Computed values

BEEF-vdW predicts that orthorhombic B2 Mo1 Ta1 W2 in Cmmm has a N(E) within ~0.4 eV of EF of 0.438 states/eV per atom.
hybrid DFT (HSE06) predicts that Nb substituting for Ta (site 2 of 3) in tetragonal Mo4 Ta3 Ti1 in P4/mmm (1 out of 12) has a N(E) within ~0.4 eV of EF of 0.851 states/eV per atom.
DFT (r2SCAN) gives vanadium substituting for Ir in L12 TiIr3 (1 out of 24) a N(E) within ~0.4 eV of EF of 0.699 states/eV per atom.
vdW-DF2 gives Ti substituting for Hf in monoclinic Al5 Cr2 Hf1 in C2/m (1 out of 4) a N(E) within ~0.4 eV of EF of 0.780 states/eV per atom, a spin polarization near the Fermi level of 26.53 %, a total spin moment ms of the cell of 19.89 μB and a largest atomic spin magnetic moment of 2.578 μB.
hybrid DFT (HSE06) gives Fe substituting for Pt (next to 3 Mg, 5 Pd and 4 Pt) in monoclinic Mg2 Pd2 Pt3 in C2/m (1 out of 12) a N(E) within ~0.4 eV of EF of 0.351 states/eV per atom, a spin polarization near the Fermi level of -5.88 %, a total spin moment ms of the cell of 4.037 μB and a largest atomic spin magnetic moment of 3.590 μB.
HISS gives Bi substituting for Sb in trigonal Pd6 Sb2 Si1 in P31m (1 out of 12) a N(E) within ~0.4 eV of EF of 0.247 states/eV per atom.
DFT (r2SCAN) predicts that Zr2Ta3C5 in I4/mmm has a N(E) within ~0.4 eV of EF of 0.267 states/eV per atom.
hybrid DFT (HSE06) gives O substituting for N in rhombohedral Mo3 N2 in R-3m (1 out of 14) a N(E) within ~0.4 eV of EF of 0.406 states/eV per atom.
DFT (r2SCAN) predicts that rhombohedral As2 Pt1 Rb4 in R-3m has a N(E) within ~0.4 eV of EF of 0.695 states/eV per atom.
DFT (PBEsol) gives Mg substituting for In in InSnSb in P63mc (25% Mg) a N(E) within ~0.4 eV of EF of 0.367 states/eV per atom.
DFT (PBEsol) gives Ta substituting for Mo in A15 Mo3Sn in Pm-3n (1 out of 24) a N(E) within ~0.4 eV of EF of 0.568 states/eV per atom.
HSE12s gives cubic In1 Ir2 Sc1 in Fm-3m a N(E) within ~0.4 eV of EF of 0.180 states/eV per atom.
mBEEF gives Si substituting for C (site 1 of 2) in V3W4C2N5 in P3m1 (16.7% Si) a N(E) within ~0.4 eV of EF of 0.306 states/eV per atom.
hybrid DFT (HSE06) gives Si substituting for C (site 4 of 4) in Ta2TiC3 in P-3m1 (1 in 24) a N(E) within ~0.4 eV of EF of 0.237 states/eV per atom.
DFT (LDA) predicts that cubic Al2 Pd1 in Fm-3m (remark: doubtful) has a N(E) within ~0.4 eV of EF of 0.346 states/eV per atom.
DFT (LDA) gives Au substituting for Nb in D022 niobium trialuminide in I4/mmm (1 out of 9) a N(E) within ~0.4 eV of EF of 0.223 states/eV per atom.